Calculated properties

Q: What does PBEsol at r2SCAN's lattice give for a complex of a substitutional magnesium impurity at the silicon site and a substitutional gallium impurity at the silicon site in 4H-SiC (4H polytype, charge 0, Cs symmetry)?
A: The mean Mg–C distance (defect Mg to 4 C neighbours) is 2.107 angstrom.